DFT results

Within r²SCAN+rVV10, Au(001)/WO3(001) (remark: this method failed a lab check: a work of adhesion's change between two substrates) is found to have an ideal work of separation of 0.500 J/m2, a work of adhesion (capped at twice the metal surface energy) of 0.501 J/m2 and a θ_c of 130 deg.
Within r²SCAN+rVV10, a HfO2(011) (Pbca)/ZrS3(001) (P21/m) junction is found to have an ideal work of separation of 0.455 J/m2, a shortest interatomic distance across the interface of 2.82 Å and an interface dipole Δ of 0.676 eV.
the PtTe2/WSeTe vdW heterojunction was studied in r²SCAN+rVV10 with HSE06 band edges, where its conduction band offset ΔE_c (positive if lower in WSeTe) equals -0.633 eV.
the Mo0.25W0.75Se2/ZrSe2 vdW heterojunction was studied in HSE06 with r²SCAN's spin-orbit shift, where its theoretical energy gap of ZrSe2 equals 1.08 eV and its theoretical energy gap of Mo0.25W0.75Se2 equals 1.74 eV.